At the r2SCAN+rVV10 level, the 197Au Mössbauer spectrum of K4Au2BiSb (Amm2) shows a Mössbauer quadrupole splitting of gold of -4.78 mm/s, an electric field gradient (EFG) V<sub>zz</sub> at gold nuclei of -45.0 ×10²¹ V/m² and an EFG asymmetry parameter η at the Au site of 0.06.